[rMS-RPBEl] trigonal VMoC (space group P3m1), neutral vacant vanadium site (Va_V), 27-atom cell: mean density of states in a window of roughly ±0.4 eV centred on EF = 0.557 states/eV per atom